{"compound": "rock-salt thallium(I) bromide", "space_group": "Fm-3m", "method": "PBE+SOC", "shear modulus (Hill average) [GPa]": 6.42, "Young's modulus (Hill average) [GPa]": 17.03, "elastic constant C11 [GPa]": 34.54, "elastic constant C12 [GPa]": 7.35, "elastic constant C44 [GPa]": 3.67, "experiment": "TlBr (Pm-3m): shear modulus 8.8 GPa, Young's modulus 23 GPa"}